vdW-DF-cx gives Pt<sub>2</sub>In<sub>3</sub> in P-3m1, No. 164 a formation energy per atom of -0.47 eV atom⁻¹.
r2SCAN, for the best-conducting or the mean polarisation predicts that TmTa<sub>2</sub>Fe<sub>9</sub> in R-3m, No. 166 (remark: above a zero of ε1 at 0.59 eV that is too damped to count) has an energy ħω_pl of the lowest plasma resonance (highest-conductivity or mean polarisation) of 17.86 eV.